First-principles data

DFT-r2SCAN run on CuTa2O6 (P-1) finished: root-mean-square displacement of Cu along one axis at 298 K = 0.090 angstrom, root-mean-square displacement of Ta along one axis at 298 K = 0.061 angstrom, root-mean-square displacement of O along one axis at 298 K = 0.086 angstrom